First-principles data

r2SCAN with HSE06 band edges predicts that Va_Hf in TiHfBa2O6 in P4mm, no. 99 (at the defect's most favorable μ limit) (remark: further charges may be stable) has a formation energy E_f of the defect with charge +2 for a Fermi level at the top of the valence band of 4.28 eV, a formation energy E_f of the defect with charge +1 for a Fermi level at the top of the valence band of 4.66 eV, a formation energy E_f of the defect with charge 0 for a Fermi level at the top of the valence band of 5.65 eV, a formation energy E_f of the defect with charge -1 for a Fermi level at the top of the valence band of 6.96 eV, a formation energy E_f of the defect with charge -2 for a Fermi level at the top of the valence band of 8.66 eV and a formation energy E_f of the defect with charge -4 for a Fermi level at the top of the valence band of 10.15 eV.

r2SCAN gives the (110) surface of Ag2BeSiS4 in I-4 (ending in half a plane of AgBe over S) a calculated surface bandgap Eg of 2.70 eV.

r2SCAN predicts that the FeB-type CuY (102) surface in Pnma, no. 62 (terminated by 2 Cu, with Y beneath) has a mean of the two principal surface stresses (tension positive) of 1.0 N/m.

r2SCAN+rVV10 gives SnInTe3 in C2/m, no. 12 a calculated monolayer bandgap Eg of 0.00 eV.

DD-RSH-CAM gives Pb_Bi in bismuth vanadate (BiVO4) in Pbcn, no. 60 a transition level ε(+1/-1) measured from the VBM of 1.28 eV and a transition level ε(+1/-1) measured down from the CBM of 3.22 eV.

r2SCAN with HSE06 band edges gives Zr_La in perovskite lanthanum lutetium oxide a number of unpaired electrons in the +1 charge state of 0.00, a number of unpaired electrons in the 0 charge state of 1, a number of unpaired electrons in the -1 charge state of 0.00 and a number of unpaired electrons in the -2 charge state of 1.

r2SCAN gives the TiHf4C5 (100) surface in I4/m, no. 87 (terminated by half a plane of TiC, with HfC beneath) a workfunction of 3.99 eV.

HSE06 gives S on O's site next to Sn on Zn's site in wurtzite ZnO in P63mc (remark: shallow levels aren't counted) a highest stable charge state of 2 e and a min. stable charge state of 0 e.

r2SCAN+rVV10 gives the Ba2GeAs2 (11-1) surface in P21/c, no. 14 (As-terminated, with Ba beneath, from the bulk band edges) a valence band maximum below the vacuum level of 3.09 eV.

r2SCAN predicts that the PdEuKO3 (201) surface in C2/m, no. 12 (O-terminated, with Eu beneath, from the bulk band edges) has a valence band maximum below the vacuum level of 3.98 eV.

HSE06 gives the Zn2MgS3 (010) surface in Cmc21, no. 36 (Zn2MgS3-terminated, with Zn2MgS3 beneath, from the bulk band edges) a valence band maximum below the vacuum level of 6.93 eV.

r2SCAN with HSE06 band edges gives Li_Zn in Zn2GeSiN4 in P21, no. 4 (2a site at x = 0.08, y = 0, z = 0.37, in equilibrium with the competing phases the host would decompose into) (remark: further charges may be stable) a formation energy E_f of the defect with charge 0 for a Fermi level at the top of the valence band of 2.10 eV and a formation energy E_f of the defect with charge -1 for a Fermi level at the top of the valence band of 2.84 eV.